{"compound": "ordered Sn0.25Ge0.125Si0.625", "space_group": "Cm, #8", "method": "PET-OMat-S (machine-learned potential)", "cell volume per atom [Å³ per atom]": 24.2}